DFT results

1. amorphous SiO2 with 4.1 OH per nm², band of the rock of CH2 bonded to C and N (mixed with the rock of CH3 bonded to C; one mode per cell) at the reacting site before the step (O)2Hf(NEtMe)2* + H2O → (O)2Hf(NEtMe)(OH)* + HNEtMe (earlier: Hf(NEtMe)4 binds at O-H and loses NEtMe as HNEtMe, then the grafted group loses NEtMe as HNEtMe to another O-H), 1.5 nm² cell: r2SCAN+rVV10 (remark: such values missed their lab check in r2SCAN+rVV10; one small patch, and a learned potential made the glass) harm. freq. 802 cm^-1, harmonic frequency with H replaced by D 594 cm^-1